We ran DFT-PBEsol on SnSi2 (space group P3m1, #156) (ε_biax = +3.6% in the (0001) plane, all other strains zero) and found that its ΔE vs. the undeformed cell is 29.42 meV atom⁻¹ and its mean in-plane stress σ∥ (positive = tensile) is 5.100 GPa.
We ran DFT-PBEsol on MgAgCl3 (space group R-3) (+1.5% biaxial strain in the (0001) plane) and found that its ΔE vs. the undeformed cell is 1.765 meV atom⁻¹ and its mean in-plane stress σ∥ (positive = tensile) is 0.887 GPa.
When B2PAs (space group I-42d, #122) (-1.5% [110] uniaxial strain) is calculated with PBEsol+D3, the ΔE vs. the undeformed cell is 3.345 meV atom⁻¹ and the uniaxial tensile stress (negative in compression) is -5.476 GPa.
When AuIn3As2Te2 (space group P-4m2, #115) (under +6.75% shear between [110] and [001]) is calculated with DFT-r2SCAN, the ΔE vs. the undeformed cell is 12.01 meV atom⁻¹ and the τ is 1.853 GPa.
When In2GaAlN4 (space group P-42m, #111) (-3% (001) biaxial strain) is calculated with GFN1-xTB (tight binding), the ΔE vs. the undeformed cell is 9.412 meV atom⁻¹ and the mean in-plane stress σ∥ (positive = tensile) is -3.554 GPa.
We ran DFT-r2SCAN on B5N4P (space group I-4, #82) (+1.6% [001] uniaxial strain) and found that its ΔE vs. the undeformed cell is 3.124 meV atom⁻¹ and its uniaxial tensile stress (negative in compression) is 9.402 GPa.
When zinc-blende HgSe (-0.5% [111] uniaxial strain) is calculated with DFT-r2SCAN, the ΔE vs. the undeformed cell is 0.119 meV atom⁻¹ and the uniaxial tensile stress (negative in compression) is -0.266 GPa.
When Ag4TiTe4 (space group I-42m, #121) (ε_biax = -4.5% in the (110) plane, all other strains zero) is calculated with PET-OMAD-S+D3(BJ) (machine-learned potential), the ΔE vs. the undeformed cell is 48.11 meV atom⁻¹ and the mean in-plane stress σ∥ (positive = tensile) is -7.207 GPa.
When Cd3ZnTe3S (space group Pmm2) (+2% uniaxial strain along [001]) is calculated with DFT-r2SCAN, the ΔE vs. the undeformed cell is 1.071 meV atom⁻¹ and the uniaxial tensile stress (negative in compression) is 0.575 GPa.
When Ga3BP4 (space group R3m, #160) (-1% [0001] uniaxial strain) is calculated with BEEF-vdW, the ΔE vs. the undeformed cell is 1.132 meV atom⁻¹ and the uniaxial tensile stress (negative in compression) is -1.929 GPa.
When SbO2At (space group Cmcm, #63) (+1% (001) biaxial strain) is calculated with r2SCAN+D3(BJ), the ΔE vs. the undeformed cell is 2.523 meV atom⁻¹ and the mean in-plane stress σ∥ (positive = tensile) is 1.855 GPa.
We ran DFT (LDA) on alpha-HgS (-1.6% (11-20) biaxial strain) and found that its ΔE vs. the undeformed cell is 2.663 meV atom⁻¹ and its mean in-plane stress σ∥ (positive = tensile) is -1.232 GPa.
We ran DFT-r2SCAN on BeTe (space group F-43m) (+2.4% biaxial strain in the (110) plane, other dimensions held) and found that its ΔE vs. the undeformed cell is 11.61 meV atom⁻¹ and its mean in-plane stress σ∥ (positive = tensile) is 3.268 GPa.
When beta-PtO2 (space group Pnnm, #58) (-1.5% [001] uniaxial strain) is calculated with DFT-PBEsol, the ΔE vs. the undeformed cell is 2.848 meV atom⁻¹ and the uniaxial tensile stress (negative in compression) is -5.340 GPa.
When GePTe3 (space group R-3, #148) (ε_biax = +3% in the (0001) plane, all other strains zero) is calculated with vdW-DF3-opt2, the ΔE vs. the undeformed cell is 13.61 meV atom⁻¹ and the mean in-plane stress σ∥ (positive = tensile) is 2.351 GPa.
We ran PET-OMAD-S (machine-learned potential) on trigonal BaSi2 (space group P-3m1, #164) (ε_biax = +1.5% in the (0001) plane, all other strains zero) and found that its ΔE vs. the undeformed cell is 4.996 meV atom⁻¹ and its mean in-plane stress σ∥ (positive = tensile) is 1.998 GPa.
When GaAlB2P4 (space group Pm) (-2.4% biaxial strain in the (100) plane, other dimensions held) is calculated with DFT-PBEsol, the ΔE vs. the undeformed cell is 17.48 meV atom⁻¹ and the mean in-plane stress σ∥ (positive = tensile) is -7.810 GPa.
We ran DFT-PBEsol on LiScSn2O6 (space group R3) (+1.2% uniaxial strain along [0001]) and found that its ΔE vs. the undeformed cell is 0.915 meV atom⁻¹ and its uniaxial tensile stress (negative in compression) is 2.139 GPa.
We ran CHGNet 0.3.0 (machine-learned potential) on NaAgF2 (space group P21/m, #11) (-1% [100] uniaxial strain) and found that its ΔE vs. the undeformed cell is 0.162 meV atom⁻¹ and its uniaxial tensile stress (negative in compression) is -0.296 GPa.
We ran GFN1-xTB (tight binding) on CoSi (space group Pnma, #62) (+1% [010] uniaxial strain) (remark: doubtful: it relaxed to a cell whose proportions differ from the given one's by over 8%) and found that its ΔE vs. the undeformed cell is 0.225 meV atom⁻¹ and its uniaxial tensile stress (negative in compression) is 0.616 GPa.
We ran PET-MAD-S 1.6+D3(BJ) (machine-learned potential) on Sn3S4Se2 (space group C2/m, #12) (-3% [010] uniaxial strain) and found that its ΔE vs. the undeformed cell is 7.372 meV atom⁻¹ and its uniaxial tensile stress (negative in compression) is -3.393 GPa.
We ran SevenNet-l3i5 (machine-learned potential) on Ta6C5 (space group C2/m, #12) (-2% (001) biaxial strain) and found that its ΔE vs. the undeformed cell is 10.25 meV atom⁻¹ and its mean in-plane stress σ∥ (positive = tensile) is -6.877 GPa.
We ran DFT (LDA) on TaPtAl (space group F-43m) (-1.2% uniaxial strain along [110]) and found that its ΔE vs. the undeformed cell is 1.897 meV atom⁻¹ and its uniaxial tensile stress (negative in compression) is -2.784 GPa.
When Rb5AuI4 (space group I4/mmm, #139) (+1.5% (001) biaxial strain) is calculated with DFT-PBEsol, the ΔE vs. the undeformed cell is 1.828 meV atom⁻¹ and the mean in-plane stress σ∥ (positive = tensile) is 0.395 GPa.